Calculated properties

TASK predicts that interstitial H near the interface of HfO2 on Ge(001) (0.4 Å into the Ge from interface 2, the lower (001) face of Ge against HfO2, bonded to 1 O at charge +1, bonded to 1 O at charge -1) (remark: one site in one model; includes a wider rearrangement of the stack; its rebonding leaves an atom further out short of a bond; the H stays a proton, with its electrons on the stack's own atoms; its depth differs with its charge; the same calculation in HSE06 missed its lab check) has an effective correlation energy U (charge 0) of -3.69 eV.
r²SCAN on r²SCAN+rVV10 geometries predicts that a C atom (in C5O5W; bonded to O and W, and to Pd of the surface; one of 3 alike) of reacted W(CO)6 (split into C5O5W (on Pd) and CO (on Pd)) on clean (111) surface of palladium (surface coverage 0.95 nm⁻²) (remark: other products may be lower) has a Bader charge of C (ground state) of 0.78 e, a Bader charge of C (with the core hole, counting its charge) of 0.15 e, an adsorbate's gain of Bader electrons with the core hole (which overstates the charge transfer) of 0.98 and a range of the initial-state C 1s shifts over the like atoms (highest less lowest) of 0.22 eV.
r²SCAN+rVV10 gives the etch step *AsH + HI(g) → I (on 1 Ga) + *AsH-H (HI splitting its H-I bond) on (110) surface of GaAs capped with one OH on each top-layer Ga and one H on each top-layer As (A = 1.35 nm² per surface cell) (remark: the saddle covers only a later part of the step; the surface is metastable, as it has a lower form) a As-H distance at the transition state (a bond that the reaction forms) of 2.63 Å, a I-H distance at the transition state (a bond that the reaction breaks) of 1.67 Å and a lower bound on the transition state's imaginary frequency of 218 cm-1.
binary-encounter-Bethe (BEB) theory on G0W0 levels//ωB97X-D3(BJ) predicts that gaseous SiCl2(OMe) (name: dichloro(methoxo)silicon) (remark: this method missed its lab check) has a peak total electron-impact ionization cross section of 14.2 Å².
HISS + transition-state theory with a kT/h prefactor gives an N DB with three Ga back bonds near the Al2O3/(0001) GaN interface (1.0 Å into the GaN from interface 2, the N face, (000-1), of GaN against Al2O3, total charge 0, reaction: N-H → bare N + H on a nearby anion) (remark: one path at one site in one model; not checked against measurements) a log10 of the zero-point-corrected forward rate per second (at 125 °C) of -6.0 and a log10 of the zero-point-corrected forward rate per second (at 400 °C) of 1.9.
harmonic transition-state theory on RPBE//rev-vdW-DF2 predicts that CHCHCCHC* → CHCHCCC* + H* on η2-CuAl(001) (Al/Cu-terminated, axis convention b < c < a) has a log10 of the forward rate constant in s⁻¹ (200 °C) of -1.7, a log10 of the forward rate constant in s⁻¹ (300 °C) of 1.0, a log10 of the forward rate constant in s⁻¹ (400 °C) of 2.9 and a log10 of the backward rate constant in s⁻¹ (300 °C, per site at unit coverages) of 2.5.
LAK on r²SCAN geometries predicts that a Ga atom (bonded to 4 O; 2.81 Å from the defect) at interstitial H (charge +1; as a hydroxyl; nearest metals Ga at 2.5 Å, Ga at 2.6 Å, In at 2.8 Å, Ga at 2.8 Å and Ga at 2.8 Å) in amorphous In-Ga oxide (In:Ga = 1:5) (remark: such values missed their lab check; a learned potential made the glass; includes a lasting rearrangement of the glass) has a quadrupole coupling C_Q of ⁷¹Ga of 18.1 MHz.
r²SCAN with HSE06 band edges gives a Pt atom occupying an Al lattice site (Pt_Al) in monoclinic Al7InN8 (Cm, No. 8) (chemically ordered alloy, 2a site, 4 N neighbors, mean bond length 1.91 Å) (remark: such peaks were too low in GaN) an emission peak if radiative (hole capture at charge -1) of 2.11 eV.
ωB97X-D3(BJ) gives the gas-phase reaction MoCp2 + cyclo[NHSiH2NHSiH2] → MoH(cyclo[NSiH2NHSiH2])Cp2 (second reactant: a molecular model of a silazane ring of two Si; surface modeled: silicon nitride) a Hirshfeld charge on the Mo in the product of 0.50 e.
HSE06 gives a Ba atom occupying an In lattice site (Ba_In) in cubic Al3As4In (P-43m, No. 215) (ordered phase of the alloy) (remark: a charge may not be stable; not checked against measurements) a transition level above valence band (+2/+1) of 0.07 eV and a transition level below conduction band (+2/+1) of 2.08 eV.
harmonic transition-state theory on r²SCAN+rVV10//rev-vdW-DF2 predicts that the elementary step CH3NC(CH3)NCH2* → CH3NC(CH3)N* + CH2* over (Ni,Si)-terminated NiSi(010) indexed with b < a < c (remark: the same calculation in rev-vdW-DF2 missed its lab check on barriers) has a log10 of the forward rate constant in s⁻¹ (200 °C) of -0.3, a log10 of the forward rate constant in s⁻¹ (300 °C) of 2.2, a log10 of the forward rate constant in s⁻¹ (400 °C) of 4.0, a log10 of the backward rate constant in s⁻¹ (300 °C, per site at unit coverages) of -0.8 and a log10 of the reaction probability per collision from the gas (300 °C) of 0.0.
optB88-vdW on rev-vdW-DF2 geometries gives an ordered monolayer of the thiol C12H10S (R-SH → RS* + ½ H2, R = biphenyl-4-yl) on (111) face of bare aluminum (3.63 molecules/nm², 1 per cell) (remark: not checked against measurements; noisy by about 0.05 eV) a work function of the uncoated surface of 4.22 eV.
HSE06 ΔSCF on r²SCAN geometries predicts that a Ga atom (with a share of the trapped electrons; neighbours O at 1.90, 1.92 and 1.93 Å; nearest metal Ga at 2.54 Å; 1.48 Å from the defect) at an O vacancy (charge 0; the missing O was bonded to 2 Ga and 1 Zn; nearest metals Ga at 1.5 Å, Ga at 1.7 Å, Zn at 2.0 Å, Zn at 3.5 Å and Ga at 3.6 Å) in amorphous multicomponent oxide with In, Ga and Zn cations in a mole ratio of 1:1:2 (remark: not checked against measurements; a learned potential made the glass) has a core-level Ga 2p binding-energy shift (relative to its element's mean in the defect-free film) of -0.24 eV.
LDA gives Be/Ti co-substituted AlN in the layered hexagonal phase, kept flat, with cation-site fractions of 25% and 25%, respectively (zero stress, one Al24Be12Ti12N48 special quasirandom structure (SQS)) (remark: the same calculation in HSE06 missed its lab check) a calculated band gap (counting any defect levels) of 0.24 eV.
r²SCAN predicts that an extra F atom in amorphous Ta50Si20N30 (in one cell, at the most stable site, with nearby atoms Ta 2.07, Si 2.48, Ta 2.63 Å away) (remark: a learned potential made the glass) has a Bader charge of F of -0.81 e, a rough partial volume of F of 2.6 Å³ and a largest displacement of a host atom (one of N) of 1.21 Å.
a mean-field microkinetic model on optB88-vdW//rev-vdW-DF2 (worse than guessing on published processes) gives thermal ALD of Rh on Rh(211) using Rh(hfac)(CO)2 followed by H2 (doses: 10 Pa for 2 s then 100 Pa for 10 s, with 5 s purges, hfac: hexafluoroacetylacetonate) (remark: this model missed its lab check; every site acts as a step edge in the model; the precursor already loosens a ligand as it lands; the model has no sink for the precursor's carbon, so any that stays limits growth; no sign that the precursor is stable) a highest temperature of the ALD window (scanned from 50 to 400 °C) of 400 °C.